When C substituting for Si at the (113) twin boundary in C54 TiSi2 (one solute atom per 0.72 nm², with a the shortest axis and c the longest) is calculated with PBEsol (remark: not checked against measurements; the fracture surfaces are metastable), the effect of solute on work of separation, per solute atom, Rice-Wang (positive = cohesion-enhancing, negative = embrittling), ground-state solute site on either fracture surface is -0.76 eV.
When substitutional scandium on the hafnium site in monoclinic hafnium(IV) oxide (space group P2₁/c) (charge 0, spin 1/2, about C1 symmetry, nucleus: O with 3 Hf at 2.03 to 2.16 Å, 2.77 Å from the atom with the most spin) is calculated with HSE06 (remark: a lower, rearranged state exists), the spin-up minus spin-down p occupation in the atom's PAW sphere is 0.046 electrons.
When fluorine substituting for oxygen in amorphous indium gallium zinc oxide (In:Ga:Zn = 1:2:1) (for E_F at the conduction band minimum and ½F₂ and ½O₂ reservoirs, at the oxygen site formerly bound to gallium at 1.85 and 1.86 Å and indium at 2.22 Å) is calculated with r²SCAN (remark: a learned potential made the glass; not checked against measurements; one site in one model), the E^f (q = +1) is -1.00 eV.
When an O atom (bonded to 2 In and 2 Ga; 2.43 Å from the defect) at interstitial H (charge +1; as a hydroxyl; nearest metals Zn at 2.2 Å, Ga at 2.3 Å, In at 2.4 Å, In at 2.6 Å and Zn at 2.7 Å) in amorphous InGaZnO4 is calculated with r²SCAN (remark: such values missed their lab check; a learned potential made the glass), the ¹⁷O quadrupolar coupling constant C_Q is 2.63 MHz and the η_Q is 0.02.
We ran B2GP-PLYP-D3(BJ)//ωB97X-D3(BJ) on MnBr(CO)₂ → Mn(CO)₂ + Br (gas phase) (remark: not checked against measurements; spin-contaminated) and found that its bond dissociation energy at 0 K is 3.33 eV.
When splitting of CHCHO* into co-products HCO* and CH* on the (110) face of molybdenum is calculated with optB88-vdW//rev-vdW-DF2 (remark: the same calculation in rev-vdW-DF2 missed its lab check), the intrinsic activation energy of the surface step, from the adsorbed reactant is 0.74 eV.
When the Langmuir–Hinshelwood reaction between Al(CH₃CH(CH₂)CH₃)3* and RhCl(CO)₂* yielding Al(CH₃CH(CH₂)CH₃)3Cl* and Rh(CO)₂* on the Al/Rh-terminated RhAl(110) slab is calculated with optB88-vdW//rev-vdW-DF2 (remark: the same calculation in rev-vdW-DF2 missed its lab check; only an estimate, as no saddle converged), the E_a relative to separately adsorbed reactants is 1.18 eV.
We ran r2SCAN on HSE06 geometries on substitutional manganese on the silicon site in β-trisilicon tetranitride (space group P6₃/m) (charge +1, spin 1, about Cs symmetry, nucleus: N with 1 Mn at 1.77 Å and 2 Si at 1.77 Å, 1.77 Å from the atom with the most spin) and found that its ¹⁴N NQCC is -1.40 MHz and its integrated spin magnetization in the atom's Voronoi volume is 0.037 electrons.
We ran r²SCAN on an O atom (bonded to 2 In and 2 Zn; 2.50 Å from the defect) at an O vacancy holding one H (charge +1; as H on metal; the missing O was bonded to 1 In, 1 Ga and 2 Zn; nearest metals In at 1.9 Å, Zn at 2.0 Å, Zn at 2.1 Å, Ga at 2.2 Å and Ga at 3.6 Å) in amorphous oxide with a metal composition of In:Ga:Zn = 2:1:1 (remark: such values missed their lab check; a learned potential made the glass) and found that its ¹⁷O quadrupolar coupling constant C_Q is 3.73 MHz and its η_Q is 0.42.
When a nitrogen monovacancy in sinoite (disilicon dinitride oxide) (overall spin moment 0 μB when the defect charge is +3, 1 μB when it is +2) is calculated with HSE06 (remark: the same atoms are lower as another defect; one charge is never the lowest (negative U); such energies were too low in their lab check), the E_em^vert (e⁻ capture, initial q = +3) is 2.84 eV and the E_opt (vertical), hole photoionization to the valence band from charge +3 is 3.76 eV.
We ran HSE06-D3(BJ)//r2SCAN+rVV10 on the reaction SiH4(g) + H* → SiH3* + H2(g) (exchange with a surface group; the molecule's Si atom gives one of its own H atoms to the leaving group, and takes the surface's) at a surface Si atom on H/Si(110) (A = 1.25 nm² per surface cell) (remark: not checked against measurements) and found that its barrier height referenced to the adsorbed state is 2.38 eV, its TS energy vs. separated reactants is 2.18 eV, its reverse barrier from the adsorbed products is 2.40 eV and its overall reaction barrier, maximum energy rise from any state to a subsequent state, including product desorption is 2.38 eV.
We ran PBEsol on rutile-phase TiO₂ containing 2 Sc in place of Ti and 1 vacant O site per 8 formula units (lowest arrangement found, (110) film clamped to the lattice of RuO2, space group Imm2, the ideal rutile cell's axes a ≤ b, single domain at 0 K and fixed strain) (remark: the same calculation in r2SCAN+rVV10 missed its lab check; for one orientation of the dopants; r2SCAN+rVV10 missed a lab check of how strain shifts anatase's soft mode; undoped rutile TiO2 comes out much too soft) and found that its through-thickness polarization induced by a 1 MV/cm field (polarity with the stronger response) is 1.55 μC/cm2 and its stored energy density at an out-of-plane field of 1 MV/cm in the softer direction is 0.77 J/cm³.
We ran HISS on an S vacancy near the interface of an amorphous SiO₂ layer on a MoS₂ monolayer (1.5 Å into the monolayer MoS2 from interface 1, total charge 0, reaction: the S vacancy + H2 → 2 H on its cations) (remark: one path at one site in one model; not checked against measurements) and found that its total-energy change from initial to final state is -0.30 eV.
When substitutional molybdenum on the gallium site in wurtzite gallium mononitride (space group P6₃mc) (q = +3, defect density 1×10²⁰ cm⁻³, without phonon-carrier scattering, orientational average) is calculated with r2SCAN + T-matrix and Boltzmann transport (remark: this method missed its lab check on dopants that give free carriers; the defect's scattering is probably a little low), the LTC at room temperature with the defect modelled solely by changes in interatomic force constants is 127 W/m·K.
When the Ge + Xe system (two neutral atoms in free space) (lowest state found, classical two-body scattering using the repulsive portion of V(R), COM collision energy) is calculated with scalar-relativistic CCSD(T) (remark: not checked against measurements), the momentum-transfer cross section at 100 eV is 5.09 Å² and the momentum-transfer cross section at 300 eV is 3.10 Å².
We ran ωB97M-V//ωB97X-D3(BJ) on the gas-phase dissociation Si(vinyl)F⁻ → Si(vinyl)⁻ + F (remark: not checked against measurements) and found that its D(0 K) is 6.00 eV.